Calculated properties

Formula; Space group; Case; Method; Remark; Result
rhombohedral LAO; R-3c, #167; Sr on the La site, lowest-energy structure taken separately for each charge; HSEsol; "rough, as the host's stress is far from linear; not checked against measurements"; V_rel (q = 0) 0.2 Å³
an O vacancy near the interface of Al2O3 on Ga-terminated GaAs(001); -; 4.7 Å into the amorphous Al2O3 from interface 2, the lower cation-terminated (001) face of GaAs against Al2O3, at a site bonded to 4 Al; TASK; "one site in one model; one charge is only metastable; includes a wider rearrangement of the stack; not converged with the cell's size; a lower structure may be missing; the same calculation in HSE06 missed its lab check"; thermodynamic charge transition level ε(+2/+1) referenced to the GaAs valence band maximum 1.67 eV
polar orthorhombic (Pca21) HfO2 with Si on 6.25% of the cation sites and Sn on 6.25% of the cation sites; -; unstressed, one Hf28Si2Sn2O64 SQS, uniform polarization inversion, SA-type oxygen displacement across the cation planes, Pbcm structure on the path; DFT (r2SCAN); "not checked against measurements; the polar phase is strongly distorted"; "ΔE_sw (switching barrier) 194.6 meV per formula unit; reaction energy of polarization switching, E_final − E_initial, without dopant rearrangement 5.9 meV per formula unit; switched charge density along c divided by two (P_s) 93.8 μC/cm²"
crystalline ZnTe (F-43m) containing 6.25 In_Zn impurities per hundred Zn sites (1.1×10²¹ cm⁻³); -; periodically arranged neutral impurities, cell dimensions from r2SCAN+rVV10 for the undoped crystal, no spin-orbit interaction; TASK on r2SCAN geometries; "not checked against measurements; the conduction band edge is ill-defined"; "ΔE on doping of the lowest split CBM level (minority spin) -0.299 eV; minority-spin spectral weight of the lowest CBM sublevel 48 %; change in energy with doping of the next-to-lowest level split from the bottom of the conduction band, for minority spin 0.139 eV; spectral weight of the second-lowest CBM-derived level (minority spin) 50 %"
amorphous In-Ga mixed oxide with a molar In-to-Ga ratio of 2:1; -; "O atom (bonded to 2 In and 1 Ga; 3.94 Å from the defect) at an O vacancy (charge 0; the missing O was bonded to 4 In; nearest metals In at 1.7 Å, In at 1.9 Å, In at 2.3 Å, In at 2.4 Å and Ga at 3.5 Å)"; DFT (r2SCAN); "not checked against measurements; a learned potential made the glass; it may ionize in a larger cell; with the core hole its sign may differ"; "O 1s BE shift (initial state only) vs. mean O BE of the defect-free film -0.52 eV; defect-induced initial-state shift in the O 1s binding energy of the same atom 0.13 eV"
Si2H6_ads → 2 SiH3_ads on Ir(111) (initial acac coverage 3.1 nm⁻²); -; 1.61 nm² cell, acac: acetylacetonate; optB88-vdW//rev-vdW-DF2; "the same calculation in rev-vdW-DF2 missed its lab check on clean surfaces' barriers; it may split as it lands; the layer has a lower arrangement that the search missed; the layer rearranges into a higher form than its reference, and a lower one may exist; the search may have missed a lower arrangement of the layer; the path may rise further; only an estimate, as no saddle converged"; forward barrier E_a,fwd, referenced to the adsorbed reactant 0.72 eV
clean anatase-TiO2(101) slab; -; "C atom (in C4F6; bonded to 2 F and 2 C; one of 2 alike) of reacted hexafluorobutadiene (rearranged), surface concentration Γ = 0.86 nm⁻²"; r2SCAN ΔSCF on r2SCAN+rVV10 geometries; "not checked against measurements; other products may be lower"; "C 1s CLS vs. the C site with 2 F and one C as bonded neighbors in gas-phase C4F6 0.29 eV; initial-state C 1s CLS vs. C with 2 F and one C as nearest neighbors in C4F6 vapor 0.86 eV; C 1s final-state shift vs. C with 2 F and one C as nearest neighbors in C4F6 vapor -0.57 eV"
C2H6 on the bare Ta-terminated θ-TaN(0001) surface; -; undissociated, 1.12 molecules/nm²; rev-vdW-DF2; "the same calculation in r2SCAN+rVV10 missed its lab check; the surface is metastable, as it has a lower form"; energy of adsorption, negative when adsorption is favorable -0.20 eV
H adsorbed on the Al/Ni-terminated (110) surface of NiAl with 6.4 preadsorbed O atoms per nm²; -; simulation cell of 0.94 nm² in the surface plane; rev-vdW-DF2; "this method missed its lab check on clean surfaces; the search may have missed a lower arrangement of the layer"; "reaction energy of formation from gaseous H2 -0.31 eV; change in adsorbate binding energy from the clean surface (positive = weakened, negative = strengthened) 0.00 eV"
the reaction CH3CH2I* → CH2CH2I* + H* on Ru(0001) precovered with 2.9 PF3 per nm²; -; 1.02 nm² cell; RPBE//rev-vdW-DF2; "not checked against measurements; an adsorbed state may be short-lived"; reaction energy with each species adsorbed separately 0.57 eV
α-cristobalite SiO2(101) with a trimethylsiloxy grafting density of 2.4 nm⁻² and 2.4 OH groups per nm²; -; band of the symmetric C-H stretch of CH3 bonded to Si (5 modes per cell) at the reacting site after the step O-H* + SiMe3(NMe2) → O-SiMe3* + HNMe2, lateral cell size 1.6 nm²; DFT (PBEsol); "one of several forms of this termination; the product may have lower forms"; average length of the bonds undergoing the stretching vibration 1.104 angstrom
AlN(0001) with 0.75 F per top-layer Al atom; -; "C atom (in C2H6In; bonded to 3 H and In, and to Al of the surface) of reacted InMe3 (split into C2H6In (on Al and F) and CH3 (on Al)), surface concentration Γ = 1.00 nm⁻²"; r2SCAN ΔSCF on r2SCAN+rVV10 geometries; "not checked against measurements; the slab has an unscreened polarization field; other products may be lower"; "ΔE_B(C 1s) relative to gas-phase TMIn (C bound to 3 H and In) 1.12 eV; initial-state component of the C 1s core-level shift (CLS) with respect to C bonded to 3 H and In in the free InMe3 molecule 2.48 eV; final-state effect in the C 1s core-level binding energy shift with respect to C coordinated to 3 H and In in gas-phase TMIn -1.36 eV"
aqueous-phase reaction of H2O with SiH2(SiH3)-SiH3 (Si cluster model) that breaks the Si-Si bond; -; 1 further explicit water, in pure water, direct path with no adduct; LC-ωPBE-D3(BJ)/SMD//B3LYP-D4; this method missed its lab check; "overall free-energy barrier ΔG‡ (25 °C, largest climb from the reactants or any earlier minimum) 172.7 kJ/mol; log10 of the per-bond transition state theory rate in s⁻¹ at 25 °C in pure H2O -17.5"
initially bare Ta(110), after adsorbing 13.0 Cl per nm²; -; 0.92 nm² cell; r2SCAN+rVV10; this method missed its lab check on level shifts; "surface work function 3.94 eV; work function change relative to the unmodified surface -1.00 eV"
Ru(cymene)(chd) + CH3 → Ru(cyclo[C(CH(CH3)2)CHCHC(CH2)CHCH])(chd) + CH4 in the gas phase; -; chd: 1,3-cyclohexadiene, cymene: p-cymene; ωB97X-D3(BJ); -; "entropy of reaction at 298 K and 1 bar -7.0 J/(mol K); ΣZPE(products) − ΣZPE(reactants) 3.8 kJ/mol"
CC(O)O(ads) on Pt(111); -; -; rev-vdW-DF2; -; "Bader charge on the adsorbate (net) -0.58 e; ΔΦ_ads at an area of 1.29 nm² per adsorbate 0.66 eV; maximum harmonic vibrational wavenumber of the adsorbate 1715 1/cm"
the reaction N(CH3)3* → CH3N(CH2)CH3* + H* on Al/Ru-terminated RuAl(110); -; -; harmonic transition-state theory on RPBE//rev-vdW-DF2; -; "log10(k_f/s⁻¹) at 200 °C 5.9; log10(k_f/s⁻¹) at 300 °C 7.1; log10(k_f/s⁻¹) at 400 °C 7.9; log10 of the reverse reaction rate per site in s⁻¹ at unit coverages and 300 °C 5.6; log10 of the reactive sticking coefficient at 300 °C -9.4"
a Si vacancy near the interface of Si3N4 on Si(001); -; 3.8 Å into the Si from interface 1, at a site bonded to 4 Si; hybrid DFT (HSE06); "one site in one model; the defect moves or rebonds away from this site; the carrier is trapped on other atoms nearby"; "net magnetic moment (spin only) in charge state 0 2 μ_B; shortest Si–Si internuclear distance across the vacancy with defect charge q = 0 2.35 angstrom; highest Hirshfeld atomic spin density, on Si, q = 0 0.57 μ_B"
O vacancy with added N near the interface of orthorhombic HfO2(100) on amorphous SiO2; -; 0.3 Å from interface 1, on the orthorhombic HfO2 side; hybrid DFT (HSE06); "one site in one model; the defect moves or rebonds away from this site; includes a wider rearrangement of the stack; this method missed its lab check"; "position of the +5/0 level above the valence-band top of orthorhombic HfO2 2.19 eV; position of the +5/-1 level above the valence-band top of orthorhombic HfO2 2.18 eV"
Ge(100)-(2×1) surface made up of H–Ge–Ge–OH dimers with all OH groups on one side of the row; -; "band of the rock of CH3 bonded to N (mixed with the N-C stretch of CH2 bonded to C and N; rock of CH3 bonded to C; the higher in wavenumber of 2 such; 3 modes per cell) at the reacting site after the step O-H* + Hf(NEtMe)4 → O-Hf(NEtMe)3* + HNEtMe, lateral cell size 1.3 nm²"; DFT (PBEsol); "not checked against measurements; the product may have lower forms; rough, from few k-points"; I_IR per cell (in-plane, x + y) 260 km/mol
O diffusion along the Σ9 (111)/(-1-15)[1-10] asymmetric tilt grain boundary in fcc Cu; -; -; RPBE; the same calculation in r2SCAN missed its lab check; "E_m of interstitial O along [1-10] 0.20 eV; E_m of interstitial O along [11-2] 1.28 eV"
Si/Ti-terminated C54-TiSi2(131) with one Si atom 4.6 Å below the surface replaced by Ta; -; axes chosen so that a < b < c; rev-vdW-DF2; -; "Ta height above the topmost atoms of the clean surface -4.72 angstrom; distance of Ta from the ideal lattice position 0.15 angstrom; nearest Ta–Ti separation 2.59 angstrom; nearest Ta–Si separation 2.64 angstrom; Bader charge on Ta 0.30 e; Δr_max (host atoms) 0.10 angstrom"
R3m InGaZnO4 with La substituted for 6.25% of the Zn atoms (7.7×10²⁰ cm⁻³); -; Ga and Zn on separate crystal planes, periodically arranged neutral dopants, cell fixed to the undoped r2SCAN one, spin-orbit interaction omitted; DFT (r2SCAN); not checked against measurements; "Fermi level relative to the conduction band minimum in the rigid-band model of the undoped host with the same number of electrons 1.000 eV; DOS at the Fermi level in the rigid-band approximation (undoped host, same electron density) 1.5e+21 per eV per cm³"
β-Si3N4(0001) surface with 6.0 F and 6.0 NH per nm²; -; Al atom (bonded to 3 C, and to F of the surface) of intact adsorbed AlMe3, surface concentration Γ = 0.67 nm⁻²; r2SCAN ΔSCF on r2SCAN+rVV10 geometries; "its lab check passed, but had no case like this; its calibration, in a metal, may not carry over; at best metastable, as a reacted form is lower"; binding energy E_b of the aluminum 2p3/2 level with respect to the vacuum level of the surface without adsorbates (calibrated to one measured line) 77.92 eV